rVV10 predicts that C18H10Cl2O2Se2 in P2_1/c, monoclinic has a ΔEf of -0.15 eV atom⁻¹. MACE-MPA-0 (machine-learned potential) gives Cr1 Ru9 V2 in P4/mmm, tetragonal a V/N of 13.7 A^3/atom. HSE06+D3 predicts that ordered InTe0.25Se0.25S0.5 in P1, triclinic (ordered, space group Cm, 50% unlike pairs) has a V/N of 30.5 A^3/atom. HSE06+D3 predicts that Cl5 H1 Si2 in P2_1/c, monoclinic has a shortest Cl–neighbor distance in the first coordination shell of 2.030 Å and a longest Cl bond length in the first coordination shell of 2.038 Å. hybrid DFT (HSE06) gives Ba1 Cl6 Ni1 in R-3m, rhombohedral (pressurized to 1 GPa) a calculated band-gap energy of 0.96 eV. DFT (r2SCAN) predicts that ordered Al0.25Ga0.75As0.25Sb0.75 in P3m1, trigonal ((0001) biaxial strain, ε = -2%) has an a-axis length of 4.170 Å, a c-axis length of 14.15 Å, a density of 5.270 g/cc, an average nearest-neighbor distance ⟨dNN⟩ of 2.557 Å, a shortest Sb–neighbor distance in the first coordination shell of 2.594 Å and a longest Sb bond length in the first coordination shell of 2.671 Å. DFT (PBEsol) gives Cu2ZnGeSe4 in Pmn21 (-1.6% biaxial strain in the (100) plane) an E_strain of 4.289 meV per atom and an average in-plane stress (tensile positive) of -1.938 GPa. r²SCAN+rVV10 predicts that Co1 Hg3 Ti4 in P4/mmm, tetragonal has a net magnetization of 0.64 μB per atom. PBEsol+DMFT gives Fe1 Ni1 Pd1 in Amm2, orthorhombic a calculated band-gap energy of 0.00 eV. PET-OMat-S+D3(BJ) (machine-learned potential) predicts that ordered MgSb0.5As1.5 in Cmc2_1, orthorhombic has a Voigt–Reuss–Hill shear modulus of 16.96 GPa, an isotropic Young's modulus in the Voigt–Reuss–Hill (VRH) scheme of 45.53 GPa, a polycrystalline Poisson's ratio ν (Hill average) of 0.342, a longitudinal sound velocity vl (polycrystalline) of 4.194 km s⁻¹, a vt (polycrystal) of 2.056 km s⁻¹ and a ΘD (elastic) of 228.4 K. r²SCAN+D3(BJ) predicts that TiSn3TeS7 in Pm has a V/N of 23.6 A^3/atom. DFT (r2SCAN) gives Cu1 Lu3 O6 in P-1, triclinic (+1.5% uniaxial strain parallel to [010]) an E_strain of 2.348 meV per atom and an axial stress under uniaxial loading (tensile positive) of 4.458 GPa.